Computed values

crystal & symmetry & system & functional & remark & result \\
\hline
ScGa2AlSe6 & R3 & - & PBE & - & effective mass of electrons 0.09 m_e \\
Hf1 Mg4 O8 Sn1 & P2/m & - & r2SCAN & - & computed min. direct gap 4.342 eV \\
Cl6 Cs1 Cu1 In1 Rb1 & F$\bar{4}$3m & - & PBEsol & doubtful & N(E) within ~0.2 eV of E$_F$ 0.082 states/eV per atom \\
O4 Ti1 V1 & Cmmm & +1% uniaxial strain along [001] & PBEsol & - & magnetization M 0.17 μB per atom \\